DFT results

Bi$_2$Mo$_2$O$_9$ in #14
functional: PBE
clamped-ion dielectric permittivity ε(∞): 5.18

layered perovskite lanthanum dititanate in #4
functional: revPBE
clamped-ion dielectric permittivity ε(∞): 5.34